Simulation summary

- wet-etch step in which aqueous OH⁻ breaks the Si-O bond of Si(OH)$_2$-O in a Si(OH)$_2$O(SiH$_2$O) ring model of strained SiO$_2$, 3 additional explicit water molecules, 1 M etchant, associative pathway, not the lowest path found: LC-ωPBE-D3(BJ)/SMD//B3LYP-D4 (remark: this method missed its lab check) Gibbs free energy barrier at 25 °C (largest rise from the reactants or any preceding minimum) 40.3 kJ/mol
- polar orthorhombic (Pca21) Hf0.5Zr0.5O2 with Er on 12.5% of the cation sites and compensating vacancies on 3.12% of the O sites, stress-free, one quasi-random Hf14Zr14Er4O62 cell, single domain, axis 1 the long one and 3 along the polarization as counted from fluorite: LDA (remark: not checked against measurements) C$_{44}$ 69 GPa, C$_{55}$ 68 GPa, C$_{66}$ 97 GPa
- rearranged F-bearing amorphous Al$_2$O$_3$ surface in which 1.8 O atoms per nm² have each been replaced by 2 F, 1.11 nm^2 surface supercell: r2SCAN+rVV10 (remark: a rebuilt layer, which a real surface needn't reach; one patch of a glass that a learned potential made) mean net Bader charge before modification, lifted surface Al atoms bonded to 2 added F atoms 2.58 e, mean net Bader charge after modification, lifted surface Al atoms bonded to 2 added F atoms 2.60 e, initial mean length of the Al–O back bonds that survive modification, for surface Al that ends up lifted and bonded to 2 added F 1.755 Å, average length of the intact Al–O back bonds after surface modification (lifted surface Al bonded to 2 added F) 1.781 Å
- clean (0001) surface of ruthenium, reaction Ru(PhEt)(Et-chd) → Ru(PhEt)* + Et-chd* (Ru(PhEt)(Et-chd) = (1-ethyl-1,4-cyclohexadiene)(ethylbenzene)ruthenium), simulation cell cross-section 1.01 nm²: rev-vdW-DF2//r2SCAN+rVV10 (remark: not checked against measurements) reaction energy from the separated reactants to the adsorbed products -4.20 eV
- AlBr3 in P21/c: optB88-vdW//rev-vdW-DF2 (remark: not checked against measurements) E$_f$ (from solid Al and Br₂ gas) -1.42 eV/atom
- β-Si3N4 in P63/m, As on Si's site, net spin 1 μB at charge -2 and 0 μB at charge -3: HSE06 (remark: it has rearranged away from the named sites; one charge is never the lowest (negative U)) ΔQ (-2/-3) 2.71 amu^½ Å, largest shift in atomic position between the relaxed -2 and -3 charge states 0.26 Å
- t-ZrO$_2$:Gd (P42/nmc) with 6.25% Gd on the cation sublattice and 1.56% charge-compensating V_O on the O sublattice, 0% biaxial strain relative to the polar phase's (111) plane, lowest-energy orientation for this phase, one Zr$_{30}$Gd$_2$O$_{63}$ SQS cell: PBEsol (remark: the same calculation in r2SCAN+rVV10 missed its lab check) energy relative to the polar o-phase (Pca2_1) film 0.1 meV per formula unit
- Cl atom loss from gaseous HfOCl$_2$ to form HfOCl: r2SCAN-D4//ωB97X-D3(BJ) (remark: not checked against measurements) bond dissociation energy at 0 K 4.96 eV
- alpha-quartz SiO$_2$ in P3$_2$21, trigonal, osmium atom occupying a silicon lattice site, spin-polarized, total moment 0 μB at charge state 0 and 1 μB at charge state -1, not the lowest-energy structure but a metastable one at charge state -1: HSE06 (remark: the spin is unsure; a lower electronic state was found) charge-state transition level (0/1-) referenced to the VBM 5.28 eV, charge-state transition level (0/1-) under the CBM 2.55 eV
- monoclinic ZrO2 in P21/c, Ge on Zr's site next to interstitial F, in its lowest form at each charge: r2SCAN (remark: not checked against measurements) minimum principal component of the elastic dipole tensor, charge state -1, Fermi level at the valence band maximum (positive for expansion) -9.9 eV, elastic dipole P$_{mid}$ (intermediate eigenvalue, positive for outward expansion of the crystal), charge -1, E$_F$ = VBM -3.3 eV, largest elastic dipole eigenvalue at charge -1, Fermi energy at the valence-band maximum (positive if the lattice expands) 7.3 eV
- short-circuited Mo(110)/Pca2_1-Hf$_{0.5}$Zr$_{0.5}$O$_2$(001)/Mo(110) heterostructure, t = 8 cation layers, cation-ordered, Mo (bcc) strained to lattice-match the film, abrupt monodomain model, P = 0 for cubic fluorite, 1/2 excess N per outermost cation site at the upper interface: LDA on r2SCAN+rVV10 geometries (remark: not checked against measurements; such voltages were far off in lab checks, mostly with the wrong sign) built-in voltage V$_{bi}$ (top minus bottom electron barrier, D = 0) -0.02 V
- NH$_2$N on Rh(111): RPBE//rev-vdW-DF2 (remark: the same calculation in rev-vdW-DF2 missed its lab check) ΔE$_f$ [NH$_3$(g)/H$_2$(g) reference] 1.74 eV
- gas-phase reaction MgH2 + NH3 → MgH(NH2) + H2: transition-state theory on CCSD(T)//PBE0-D3(BJ) (remark: not checked against measurements; the barrier from the reactants' complex may be much higher) log10(k′/s⁻¹), with k′ the pseudo-first-order rate constant at 100 Pa co-reactant and 200 °C 2.6, log10(k′/s⁻¹), with k′ the pseudo-first-order rate constant at 100 Pa co-reactant and 300 °C 2.9, log10(k′/s⁻¹), with k′ the pseudo-first-order rate constant at 100 Pa co-reactant and 400 °C 3.1
- monoclinic HfO2 in P21/c, C on O's site, on the O site with 3 Hf neighbours at a mean 2.08 Å, net spin 0 μB at charge +2 and 1 μB at charge +1, in a metastable form at charge +2: HISS (remark: one charge is never the lowest (negative U); the spin is unsure; a lower electronic state was found; this method missed its lab check) charge-state transition level (2+/1+) referenced to the VBM 3.30 eV, charge-state transition level (2+/1+) under the CBM 3.28 eV
- clean (110) surface of molybdenum, reaction Ru(chd)(CO)3 → Ru(chd)(CO)2* + CO* (Ru(chd)(CO)3 = tricarbonyl(1,3-cyclohexadiene)ruthenium), lateral cell area 1.12 nm², under 10 Pa of gas: transition-state theory on rev-vdW-DF2//r2SCAN+rVV10 (remark: this method missed its lab check on sticking probabilities; the product can fall back, so it assumes a further step that takes 1 s) log10 of the net rate per site in s⁻¹ at 150 °C, for this reaction in the absence of competing ones 1.6, log10 of the net rate per site in s⁻¹ at 250 °C, for this reaction in the absence of competing ones 1.4, log10 of the net rate per site in s⁻¹ at 350 °C, for this reaction in the absence of competing ones 1.3, log10 of the net rate per site in s⁻¹ at 450 °C, for this reaction in the absence of competing ones 1.2
- the reaction TiCpCl* → Ti(Cp)* + Cl* on Si-terminated TiSi(210) (axes b < c < a): rev-vdW-DF2 (remark: this method missed its lab check) transition-state energy relative to the adsorbed reactant 1.02 eV
- amorphous InGaZnO4 (cooled at 270 K/ps), O atom (bonded to 1 In and 3 Zn; to 1 In and 2 Zn without the defect; 2.60 Å from the defect) at interstitial H (charge -1; as a hydroxyl; nearest metals Ga at 2.5 Å, In at 2.7 Å, Zn at 3.0 Å, In at 3.4 Å and In at 3.5 Å): r2SCAN (remark: such values missed their lab check; a learned potential made the glass; it may ionize in a larger cell; metals trap two of the electrons, and in HSE06 such forms are almost never as stable as charge +1) ¹⁷O quadrupole coupling C_Q (eQV_zz/h) 3.52 MHz, EFG asymmetry parameter η 0.15
- reaction IrH(PF3)4(g) + 5/2 [AlCl3]2(g) + 13 H2(g) → IrAl(s) + 4 AlF3(g) + 15 HCl(g) + 4 PH3(g): RPBE//rev-vdW-DF2 (remark: this method missed its lab check, putting depositions too far uphill) reaction energy (electronic) 6.64 eV, reaction free energy at 200 °C with each gas at 1 bar 0.77 eV, reaction free energy at 300 °C with each gas at 1 bar -0.43 eV, reaction free energy at 400 °C with each gas at 1 bar -1.59 eV
- an O vacancy with added S near the interface of amorphous SiO2 on amorphous InGaZnO4, 1.3 Å into the amorphous InGaZnO4 from interface 1: r2SCAN (remark: one site in one model; a lower structure may be missing; not checked against measurements) E$_{bind}$ of S (isolated-atom reference, positive = stable against loss of the atom), E$_F$ at the amorphous InGaZnO$_4$ CBM 3.56 eV
- gas-phase dissociative electron attachment e⁻ + ZrMeF2 → ZrMeF⁻ + F: CCSD(T)//ωB97X-D3(BJ) (remark: not checked against measurements) thermodynamic threshold (T = 0 K) 6.00 eV
- am-Ga$_2$O$_3$, O atom (bonded to 3 Ga; 3.56 Å from the defect) at an O vacancy holding two H (charge +2; as one H on metal and a hydroxyl; the missing O was bonded to 3 Ga; nearest metals Ga at 1.8 Å, Ga at 1.9 Å, Ga at 2.2 Å, Ga at 2.8 Å and Ga at 2.9 Å): r2SCAN (remark: such values missed their lab check; a learned potential made the glass) ¹⁷O quadrupole coupling C_Q (eQV_zz/h) 6.01 MHz, EFG asymmetry parameter η 0.08
- zinc-blende Si$_{0.5}$Ge$_{0.5}$, missing silicon atom, an ordered alloy, charge -1, spin 3/2, about Td symmetry, nucleus: Ge with 3 Si at 2.42 Å, with the most spin, mean of 4 alike: PBEsol on HSE06 geometries spin density integrated over the atom's Voronoi cell 0.272 electrons
- hexagonal GaN, antimony atom occupying a nitrogen lattice site, charge-state-specific ground-state geometry: HSE06 (remark: the spin is unsure; it may have changed its form; not checked against measurements) defect level E(+2/+1) − E$_v$, (001) biaxial strain of +2% 0.461 eV
- Li$_2$PtGa in F$\bar{4}$3m, cubic: RPBE (remark: not checked against measurements) ballistic conductance per unit area across the (001) plane 0.863 ×10¹⁵ S/m², ballistic conductance per unit area across the (110) plane 0.816 ×10¹⁵ S/m², ballistic conductance per unit area across the (111) plane 0.815 ×10¹⁵ S/m², mean ballistic G/A, averaged over all planes 0.831 ×10¹⁵ S/m²